| Crystal | System | Theory | Remark | Result |
|---|---|---|---|---|
| reaction Ru(C2H5)Cp(CO)2* + O* → Ru(CH3CH)Cp(CO)2* + OH* on Ru(10-15) | - | harmonic transition-state theory on r2SCAN+rVV10//rev-vdW-DF2 | the same calculation in rev-vdW-DF2 missed its lab check on barriers | log10 of the forward rate coefficient in s⁻¹ per surface site at 200 °C, for unit coverages of the reactants -15.2; log10 of the forward rate coefficient in s⁻¹ per surface site at 300 °C, for unit coverages of the reactants -10.2; log10 of the forward rate coefficient in s⁻¹ per surface site at 400 °C, for unit coverages of the reactants -6.6; common logarithm of the rate constant of the back reaction in s⁻¹ per site, at 300 °C and unit coverages -14.2 |
| surface step HCOOH* + O* → HCOO* + OH* on an Mo(110) slab carrying 6.2 preadsorbed O atoms per nm² | 1.12 nm² cell | harmonic transition-state theory on optB88-vdW//rev-vdW-DF2 | the same calculation in rev-vdW-DF2 missed its lab check on clean surfaces' barriers; the layer rearranges into a higher form than its reference, and a lower one may exist | log10 of the forward rate coefficient in s⁻¹ per surface site at 200 °C, for unit coverages of the reactants 12.3; log10 of the forward rate coefficient in s⁻¹ per surface site at 300 °C, for unit coverages of the reactants 12.4; log10 of the forward rate coefficient in s⁻¹ per surface site at 400 °C, for unit coverages of the reactants 12.5; common logarithm of the rate constant of the back reaction in s⁻¹ per site, at 300 °C and unit coverages 7.8 |
| loss of one H atom from adsorbed CH3CHCH3 to the surface, forming CH3CHCH2* and H*, on Si-terminated TiSi2 (C54) (111) | - | harmonic transition-state theory on RPBE//rev-vdW-DF2 | - | log10 of the forward rate constant in s⁻¹ at 200 °C -1.4; log10 of the forward rate constant in s⁻¹ at 300 °C 1.0; log10 of the forward rate constant in s⁻¹ at 400 °C 2.7; common logarithm of the rate constant of the back reaction in s⁻¹ per site, at 300 °C and unit coverages 6.4 |
| cyclo[CCCHCHCHCH]_ads → cyclo[CCCCHCHCH]_ads + H_ads at the iridium (111) surface | - | harmonic transition-state theory on rev-vdW-DF2 | this method missed its lab check on barriers | log10 of the forward rate constant in s⁻¹ at 200 °C 2.5; log10 of the forward rate constant in s⁻¹ at 300 °C 4.3; log10 of the forward rate constant in s⁻¹ at 400 °C 5.6; common logarithm of the rate constant of the back reaction in s⁻¹ per site, at 300 °C and unit coverages 8.8 |
| the reaction Rh(acac)* + O* → Rh* + CH3C(O)2CHC(CH3)O* on Rh(111) | acac: acetylacetonate | harmonic transition-state theory on optB88-vdW//rev-vdW-DF2 | the same calculation in rev-vdW-DF2 missed its lab check on barriers; the saddle is only one stage's, and another may be higher; DFT didn't follow the whole path | log10 of the forward rate coefficient in s⁻¹ per surface site at 200 °C, for unit coverages of the reactants -2.3; log10 of the forward rate coefficient in s⁻¹ per surface site at 300 °C, for unit coverages of the reactants 0.2; log10 of the forward rate coefficient in s⁻¹ per surface site at 400 °C, for unit coverages of the reactants 2.0; common logarithm of the rate constant of the back reaction in s⁻¹ per site, at 300 °C and unit coverages 10.8 |
| reaction AlCpI2* → AlI2* + (Cp)* on Al-terminated θ-CuAl2(001) | - | harmonic transition-state theory on rev-vdW-DF2 | this method missed its lab check on barriers; an adsorbate has partly split | log10 of the forward rate constant in s⁻¹ at 200 °C 6.5; log10 of the forward rate constant in s⁻¹ at 300 °C 7.2; log10 of the forward rate constant in s⁻¹ at 400 °C 7.7 |
| dissociation of adsorbed NH2 into adsorbed NH and H on N-covered, Si-terminated tetragonal MoSi2(112) (9.7 N nm⁻²) | 1.24 nm² cell | harmonic transition-state theory on rev-vdW-DF2 | this method missed its lab check on clean surfaces' barriers; the surface itself rearranges; the layer has a lower arrangement that the search missed; the barrier may be too high, as the path starts above the reactants' lowest state; may include a further rebuilding of the surface; the barrier may be too low, as DFT didn't follow the whole path | log10 of the forward rate constant in s⁻¹ at 200 °C -7.2; log10 of the forward rate constant in s⁻¹ at 300 °C -3.8; log10 of the forward rate constant in s⁻¹ at 400 °C -1.5 |
| surface reaction CH3N(CH3)CHC(CH2)O_ads → CH3N(CH2)CHC(CH2)O_ads + H_ads on single-crystal Cu(111) | - | harmonic transition-state theory on RPBE//rev-vdW-DF2 | - | log10 of the forward rate constant in s⁻¹ at 200 °C 4.3; log10 of the forward rate constant in s⁻¹ at 300 °C 5.8; log10 of the forward rate constant in s⁻¹ at 400 °C 6.9; common logarithm of the rate constant of the back reaction in s⁻¹ per site, at 300 °C and unit coverages 11.3 |
| dissociation of adsorbed SiH3I into SiH2I* and H* on Si-terminated NbSi2(10-12) | - | harmonic transition-state theory on RPBE//rev-vdW-DF2 | it probably has a faster way to split; the saddle is mainly another motion than the bond's breaking; the reactant is unbound in this method, so this means little | log10 of the forward rate constant in s⁻¹ at 200 °C 10.2; log10 of the forward rate constant in s⁻¹ at 300 °C 10.5; log10 of the forward rate constant in s⁻¹ at 400 °C 10.8 |